{"formula": "monoclinic hafnium oxide", "case": "Nᵢ, net magnetization 0 μB (q = +3), 1 μB (q = +2)", "xc": "r²SCAN", "remark": "a lower electronic state was found; such energies were too low in their lab check", "vertical emission energy if radiative (electron capture at charge +3) [eV]": 3.14}
{"formula": "beta-silicon nitride", "case": "Mn_{Si}, net magnetization 3 μB (q = 0), 4 μB (q = -1)", "xc": "HSE06", "remark": "such energies were too low in their lab check", "vertical emission energy if radiative (electron capture at charge 0) [eV]": 3.41, "vertical photoionization energy (electron release from charge -1) [eV]": 5.05, "vertical emission energy if radiative (hole capture at charge -1) [eV]": 0.72, "vertical photoionization energy (hole release from charge 0) [eV]": 2.35}
{"formula": "diamond cubic silicon", "case": "Sn_{Si}–V_{Si}, net magnetization 2 μB (q = 0), 1 μB (q = -1)", "xc": "DD-r2SCAN", "remark": "it has rearranged away from the named sites; the spin is unsure; such values missed their lab check", "vertical emission energy if radiative (electron capture at charge 0) [eV]": 0.42, "vertical photoionization energy (electron release from charge -1) [eV]": 0.51, "vertical emission energy if radiative (hole capture at charge -1) [eV]": 0.64, "vertical photoionization energy (hole release from charge 0) [eV]": 0.73}
{"formula": "4H-silicon carbide", "case": "V_{C}, C k-site, spin moment 1 μB at q = +1, 0 μB at q = 0, not the ground-state structure at q = 0 but a metastable one", "xc": "HISS", "remark": "a lower electronic state was found; such values missed their lab check", "vertical emission energy if radiative (electron capture at charge +1) [eV]": 0.83, "vertical photoionization energy (electron release from charge 0) [eV]": 2.37, "vertical emission energy if radiative (hole capture at charge 0) [eV]": 1.32, "vertical photoionization energy (hole release from charge +1) [eV]": 2.85}
{"formula": "quartz (silica)", "sg": "P3₂21, #154", "case": "vanadium substituting for Si, net magnetization 0 μB (q = +1), 1 μB (q = 0)", "xc": "HSE06", "remark": "such energies were too low in their lab check", "vertical emission energy if radiative (electron capture at charge +1) [eV]": 3.67, "vertical photoionization energy (electron release from charge 0) [eV]": 6.16, "vertical emission energy if radiative (hole capture at charge 0) [eV]": 1.66, "vertical photoionization energy (hole release from charge +1) [eV]": 4.15}